Task: estimate the r2SCAN on r2SCAN+rVV10 geometries result for a C atom (in CH3O; bonded to 3 H and O) of the adsorbed product of the step MeOH → OMe* + H* (MeOH dissociates at a bond to H) on bare, unpassivated (110) InP (at a coverage of 0.68/nm²) (remark: the product may have lower forms).
Answer: ground-state Bader charge of C 0.51 e, Q$_{Bader}$ of C (final state, incl. core-hole charge) -0.54 e and change in adsorbate Bader electron population from the ground state to the core-hole state (overestimates electron transfer) 0.20